DFT results

- the aqueous oxidation of the Si-Si bond of Si(OH)-Si at a corner of a ten-atom cage cut from silicon and capped with H, as on a (111) face (a cluster model of silicon) by H2O2, 3 further explicit waters, etchant at 1 mol/L, multistep oxidation: LC-ωPBE-D3(BJ)/SMD//B3LYP-D4 (remark: this method missed its lab check; in ωB97M-V/SMD it lies below a neighboring minimum, so is no barrier from that side) ΔG_TS1 referenced to the separate reactants (Si–O bond making and H transfer, T = 25 °C) 86.5 kJ/mol